Calculated properties

amorphous In-Ga-Zn oxide (In:Ga:Zn = 3:1:1), In atom (bonded to 6 O; 3.81 Å from the defect) at an O vacancy holding two H (charge +2; as one H on metal and a hydroxyl; the missing O was bonded to 2 In and 1 Ga; nearest metals Ga at 1.7 Å, In at 2.3 Å, In at 2.9 Å, In at 3.3 Å and Zn at 3.4 Å) / r²SCAN (remark: such values missed their lab check, which had only other elements; a learned potential made the glass; includes a lasting rearrangement of the glass) / ¹¹⁵In quadrupolar coupling constant C_Q -245 MHz / EFG tensor asymmetry 0.86
In-Zn-O in the amorphous phase (In:Zn at. ratio 1:1), In atom (bonded to 4 O; 2.97 Å from the defect) at an O vacancy holding one H (charge +1; as H on metal; the missing O was bonded to 2 In and 2 Zn; nearest metals Zn at 1.9 Å, In at 2.1 Å, Zn at 2.6 Å, In at 3.0 Å and In at 3.6 Å) / HSE06 on r2SCAN geometries (remark: such values missed their lab check, which had only other elements; a learned potential made the glass) / ¹¹⁵In quadrupolar coupling constant C_Q -360 MHz